DFT-PBEsol predicts that neutral antisite Sn on the Si sublattice (next to 1 Si and 3 Sn) in trigonal SnSi4C (space group No. 156) (under -1.6% of biaxial strain in the (0001) plane (on the ordered crystal's own axes), 24-atom cell, from the pure elements) (remark: doubtful) has an energy of formation of 0.5 eV.

DFT-PBEsol gives a neutral vacant Cd site (site 3 of 4) in trigonal Cd4Zn2S3Se3 (space group No. 156) (36-atom cell, from the pure elements) an energy of formation of 3.0 eV.

DFT-PBE predicts that a neutral vacant Pb site in tetragonal PbPd2As2 (space group No. 129) (30-atom cell, from the pure elements) has an energy of formation of 0.8 eV.

MACE-MPA-0 (machine-learned potential) gives a neutral vacant Y site in trigonal MgYAg (space group No. 157) (27-atom cell, from the pure elements) an energy of formation of 2.2 eV.

PBE+D3(BJ) gives a neutral Bi-on-Sb antisite (site 2 of 3) in BiSb3Se3Te3 (space group Cm) (30-atom cell, from the pure elements) an energy of formation of -0.4 eV.

MACE-MPA-0 (machine-learned potential) gives a neutral vacant Hf site in rhombohedral ordered Hf0.5Ti0.5C (space group No. 166) (28-atom cell, from the pure elements) an energy of formation of 7.5 eV.

PET-OMat-S (machine-learned potential) predicts that a neutral vacant In site (site 2 of 3) in trigonal ordered Sc0.5In0.5N (space group No. 156) (36-atom cell, from the pure elements) has an energy of formation of 4.3 eV.

SevenNet-l3i5 (machine-learned potential) predicts that a neutral Ga-on-Al antisite in Ga4AlAs5 (space group R3m) (40-atom cell, from the pure elements) has an energy of formation of 0.3 eV.

DFT-r2SCAN gives neutral interstitial O in fully lithiated graphite (LiC6) (42-atom cell, Li-rich) an energy of formation of -0.2 eV.

DFT-r2SCAN gives neutral interstitial O in tetragonal ordered Hf0.25Zr0.75O2 (space group No. 121) (24-atom cell, from the pure elements) (remark: doubtful: it includes the strain energy of another functional's geometry) an energy of formation of 1.7 eV.

DFT-r2SCAN gives neutral interstitial Sn in rhombohedral Sn4As3 (space group No. 166) (28-atom cell, Sn-rich) (remark: doubtful) an energy of formation of 2.2 eV.

Experiment gives Pt (Fm-3m) a vacancy formation energy of 1.51 eV (monovacancy formation enthalpy). optB86b-vdW predicts that a neutral lattice vacancy in Pt (27-atom cell, from the pure elements) (remark: doubtful: it includes the strain energy of another functional's geometry) has an energy of formation of 0.8 eV.

DFT (LDA) predicts that a neutral vacant C site in monoclinic Si2CGe (space group No. 8) (under +2% of biaxial strain in the (10-10) plane (on the ordered crystal's own axes), 32-atom cell, from the pure elements) (remark: doubtful: it includes the strain energy of another functional's geometry) has an energy of formation of -2.6 eV.

r²SCAN+rVV10 gives a neutral O vacancy in calcite CaCO3 (space group R-3c) (40-atom cell, from the pure elements) (remark: doubtful: it includes the strain energy of another functional's geometry) an energy of formation of 5.1 eV.

DFT-PBE gives a neutral As vacancy (next to 4 In) in In5GaP4As2 (space group P1) (24-atom cell, from the pure elements) (remark: doubtful: it includes the strain energy of another functional's geometry) an energy of formation of 2.0 eV.

DFT-PBEsol predicts that a neutral Al vacancy in TiNbAlC (space group P-3m1) (32-atom cell, from the pure elements) (remark: doubtful: it includes the strain energy of another functional's geometry) has an energy of formation of 3.3 eV.